Ca2O5W(001) slab (C2, monoclinic), slab thickness = 16.1 Å
functional: DFT-PBEsol
valence band maximum below the vacuum level: 5.34 eV

Cd2HgSSe2 (Cmc21), (110) surface, 12.8 Å film
functional: r2SCAN+D3(BJ)-ATM
valence band maximum below the vacuum level: 5.93 eV

Be2MgN2(10-11) slab (P-3m1, trigonal), slab thickness = 13.6 Å
functional: HISS
valence band maximum below the vacuum level: 4.97 eV

Li2NbO3(010) slab (C2/m, monoclinic), slab thickness = 4.4 Å
functional: DFT-PBEsol
valence band maximum below the vacuum level: 4.81 eV

β-HNSr(001) slab, slab thickness = 11.1 Å
functional: vdW-DF-cx
valence band maximum below the vacuum level: 2.59 eV

ordered LiBr0.5I0.5(010) slab (Cm, monoclinic), slab thickness = 10.8 Å
functional: WC
valence band maximum below the vacuum level: 6.57 eV

I2O2Sr2Zn, nanosheet
functional: r2SCAN+D4
valence band maximum below the vacuum level: 5.44 eV

HfSn2PtSe8, sheet
functional: r2SCAN+D3(BJ)-ATM
valence band maximum below the vacuum level: 5.97 eV